First-principles data

- Sr3CaFe4O12 (P4/mmm), Zn substituting for Fe, 1 in 8: PBEsol+DMFT largest lasting moment of a d shell in the paramagnet 3.766 μB, largest instantaneous moment of a d shell 3.922 μB
- ZrAg2 (I4/mmm), (100) surface, 8.8 Å film: MEAM (force field) surface energy 1.63 J/m²
- SrHg₂InSb (No. 12): r²SCAN+rVV10 (remark: doubtful: it includes the strain energy of another functional's geometry) formation energy -0.45 eV per atom
- ScSeS(100) surface (No. 4), 14.7 Å thin film: DFT (PBEsol) (remark: doubtful: differences from other cells or methods may come from unequal k-meshes, smearings or other settings) surface energy 0.65 J/m²
- Ir4Pt4Cu5Ni (P1): HSE06 hybrid DFT theoretical band gap 0.00 eV
- Ir₄Rh₆NiPt₃ (No. 1): HISS theoretical band gap 0.00 eV
- HfZrSi₂ (No. 38), Ga_Si (next to 4 Hf, 2 Si and 3 Zr), 1 out of 12: optB88-vdW density of states within about 0.4 eV of the Fermi level 0.304 states/eV per atom
- Ru3IrNiAl5 (P4mm), Cu substituting for Ni, 1 in 4: r²SCAN+rVV10 substitution energy 0.54 eV
- SrCa2Au (P4/mmm), Li substituting for Au, 1 in 8: r2SCAN meta-GGA density of states within about 0.4 eV of the Fermi level 0.868 states/eV per atom
- BaMgAgGa (No. 160): DFT (PBEsol) bulk modulus 36 GPa
- Nb₂Co₅Ir (No. 139): DFT-LDA (remark: doubtful: it includes the strain energy of another functional's geometry) energy of mixing from NbIr3 and NbCo3 in the Pm-3m structure 22.05 meV/atom
- HfAg, (001)-cut slab, thickness of about 13 Å, with substitution of the outermost Hf by Zr: OFR2 density of states within about 0.2 eV of the Fermi level 1.005 states/eV per atom
- BaSn₂Ge₂ (No. 139), neutral Cᵢ, 25-atom simulation cell: rev-vdW-DF2 (remark: doubtful) density of states within about 0.4 eV of the Fermi level 0.376 states/eV per atom
- chalcopyrite AgGaTe₂, Li_Ga, 1 out of 8: r2SCAN meta-GGA theoretical widest gap near the Fermi level 0.820 eV, theoretical gap between filled and empty levels 0.000 eV [observed: undoped AgGaTe2 (chalcopyrite, I-42d): band gap = 1.32 eV (300 K)]
- Ti₅Ga (No. 10): DFT (PBEsol) (remark: doubtful: it relaxed to a cell whose proportions differ from the given one's by over 8%) density of states within about 0.4 eV of the Fermi level 1.254 states/eV per atom
- Ge(001) surface (No. 136), 10.0 Å film with H-terminated surfaces: r2SCAN meta-GGA theoretical band gap 1.65 eV